crystal, system, theory, remark, "core-level Si 2p3/2 binding energy (from the vacuum level, calibrated to one measured line) [eV]", core-level Si 2p3/2 binding-energy shift (relative to the substrate's own line) [eV]
"OH/Si(111) (1 ML, atop)", surface Si atom (bonded to O and 3 Si; 1.7 Å below the surface's top heavy atom; one of 9 alike), PBEsol ΔSCF on r2SCAN+rVV10 geometries, an idealized termination, 104.43, 0.68